DFT results

Calculations on TlRbCsSb in Imm2 with HSE06 yield a volume of 44.7 Å³ per atom. Calculations on AsSe₂ in C2/m with MACE-MPA-0+D3(BJ) (machine-learned potential) yield a volume of 26.0 Å³ per atom. Calculations on Zn₂Ni₄Y₂La in C2/m with PBEsol yield a volume of 17.6 Å³ per atom. With rev-vdW-DF2, we obtain for SnGeSSe in P21/m a volume of 24.2 Å³ per atom. With r2SCAN, we obtain for CuIrS2 in P2/m a volume of 16.8 Å³ per atom. Calculations on BSi₂P in I-42d with HSE06 yield a volume of 15.1 Å³ per atom. With MACE-MPA-0 (machine-learned potential), we obtain for Pt3Au in Pm-3m a volume of 16.1 Å³ per atom. Calculations on NiRuWSi₃ in R3m with r2SCAN yield a volume of 14.7 Å³ per atom. With LDA, we obtain for SiSe in C2/m (remark: doubtful: it relaxed to a cell whose proportions differ from the given one's by over 8%) a volume of 24.5 Å³ per atom. Calculations on Sc₄AsSe₄ in I4/m with r2SCAN yield a volume of 22.5 Å³ per atom. Calculations on FeRuAl6 in Pmn21 with r2SCAN yield a volume of 16.2 Å³ per atom. With PBEsol, we obtain for PdPtNi2Sn4 in P4mm a volume of 17.6 Å³ per atom. Calculations on Zr2TiTe6 in C2/m with r²SCAN+D3(BJ) yield a volume of 29.6 Å³ per atom. With HSE06, we obtain for Y₃C in Immm a volume of 25.8 Å³ per atom. Calculations on Ba₂Li₄As₃P in Amm2 with PET-OMAD-S (machine-learned potential) yield a volume of 20.9 Å³ per atom. Calculations on Zn₃Hg₂Se₂S₂Te in Pm with r2SCAN yield a volume of 25.2 Å³ per atom.